aqueous-phase [FeF(H2O)5]2+, spin-5/2 octahedral complex by B3LYP-D4/C-PCM with 12 explicit outer waters -> average Fe–F bond length 1.849 Å, mean bond length ⟨Fe–Ow⟩ 2.081 Å, number of H-bonds donated to outer-shell waters 10, number of H-bonds accepted by the solute from the outer waters 3
water-solvated [FeF2(OH)(H2O)3] complex, spin-5/2 octahedral complex by B3LYP-D4/C-PCM with 12 explicit outer waters -> average Fe–F bond length 1.927 Å, mean Fe–O(hydroxo) distance 1.937 Å, mean bond length ⟨Fe–Ow⟩ 2.130 Å, number of H-bonds donated to outer-shell waters 7, number of H-bonds accepted by the solute from the outer waters 5